At the PBEsol against the same structure level, tetragonal CuSTl (P4/nmm, tetragonal) (compare: structure) shows a PBEsol energy relative to the lower-energy structure in its trial report of 16 meV/atom.

At the r2SCAN level, monoclinic Pt2ScY (P2_1/m, monoclinic) shows a density ρ of 10.75 g/cc, an E_compound − E_competing phases of 10 meV/atom, a cohesive energy Ec of 6.20 eV/atom and a total density of states (TDOS) at EF of 0.57 per eV per atom.

At the r2SCAN level, rhombohedral C5TiW4 (R-3m, rhombohedral) shows a bulk modulus B0 of 371 GPa.

According to r2SCAN, hexagonal Cd2InNi3 (P6/mmm, hexagonal) has a density ρ of 8.45 g/cc, a cohesive energy Ec of 3.12 eV/atom and a total density of states (TDOS) at EF of 0.55 per eV per atom.

At the r2SCAN level, orthorhombic CoGdSi2 (Cmcm, orthorhombic) shows an average volume per atom of 16.3 Å^3/atom.

According to r2SCAN, cubic H6Ir2LaLi (Fm-3m, cubic) has a magnetic moment of 0.00 μB per atom.

At the r2SCAN level, triclinic AgF11NaPb2 (P-1, triclinic) shows a highest magnetic moment on any atom of 0.59 μB, a Js of 0.00 T and an energy of the lowest non-ferromagnetic order relative to the ferromagnetic state of 0.0 meV per magnetic atom.

According to r2SCAN, Ca3Lu2C7 (I4/mmm) has an enthalpy of formation of -0.21 eV/atom.